We ran LAK on r2SCAN geometries on an O atom (bonded to 2 In and 1 Zn; 3.83 Å from the defect) at interstitial H (charge -1; as a hydroxyl; nearest metals Zn at 2.4 Å, Zn at 2.4 Å, Ga at 2.7 Å, In at 3.0 Å and Zn at 3.4 Å) in amorphous InGaZnO4 with a low mass density of 5.24 g cm⁻³ (remark: such values missed their lab check; a learned potential made the glass; metals trap two of the electrons, and in HSE06 such forms are almost never as stable as charge +1; includes a lasting rearrangement of the glass) and found that its C_Q (e²qQ/h) of ¹⁷O is 4.01 MHz.